We ran r²SCAN on an In atom (bonded to 6 O; 2.59 Å from the defect) at an O vacancy (charge +2; the missing O was bonded to 2 In, 1 Ga and 1 Zn; nearest metals Zn at 2.2 Å, In at 2.5 Å, In at 2.6 Å, Ga at 3.0 Å and Ga at 3.3 Å) in InGaZnO$_4$ (amorphous, low density, 5.53 g/cm³) (remark: not checked against measurements; a learned potential made the glass; includes a lasting rearrangement of the glass; without the cell's charged background, about 0.2 eV higher per unit of positive charge; with the core hole its sign may differ) and found that its ΔE$_B$(In 1s, initial state) with respect to the pristine-film In average is -0.29 eV and its In 1s BE shift (initial state only, same atom, defective minus pristine) is -0.47 eV.